| formula | space group | system | method | remark | calculated energy gap [eV] |
|---|---|---|---|---|---|
| manganese aluminum | P4/mmm, No. 123 | pressurized to 5 GPa | HISS | - | 0.00 |
| GaAl2BN4 | I-42m, No. 121 | pressurized to 3 GPa | hybrid DFT (HSE06) | - | 4.38 |
| Hf4CN | I-4m2, No. 119 | - | HISS | - | 0.00 |
| LaYO4 | Cm | - | DFT (PBEsol) | - | 3.53 |
| TaFeRh2 | P4/mmm | - | DFT (PBEsol) | - | 0.00 |
| HfMoWO8 | P3m1, No. 156 | - | DFT (LDA) | - | 3.51 |
| Sc2Co3Ga | R-3m, No. 166 | pressurized to 5 GPa | HSE03 | - | 0.00 |
| Li2NaInCl6 | R3 | -2.4% biaxial strain in the (10-10) plane, other dimensions held | hybrid DFT (HSE06) | - | 5.21 |
| BSi2As | I-42d, No. 122 | ε_biax = +1% in the (100) plane | DFT (PBEsol) | - | 0.00 |
| bismuth metasilicate | Cmc2_1, No. 36 | - | MVS | - | 3.53 |
| Sc2AsTe | P6_3/mmc, No. 194 | -3% (0001) biaxial strain, out-of-plane dimension fixed | DFT (r2SCAN) | - | 0.00 |
| In5Al2As4P3 | R3m, No. 160 | +4.5% shear deformation between [1-100] and [0001] | hybrid DFT (HSE06) | - | 1.03 |
| W2CoIr3 | R-3m, No. 166 | - | DFT (PBEsol) | not the ground state | 0.00 |
| KLiO | P4/nmm, No. 129 | - | revPBE0 | - | 5.41 |
| Sc4As3S | Cmmm | -1% biaxial strain in the (001) plane | DFT (r2SCAN) | - | 0.00 |
| Cu6SnSb | Fm-3m | on the lattice of Rh6SnSb | DFT (LDA) | - | 0.00 |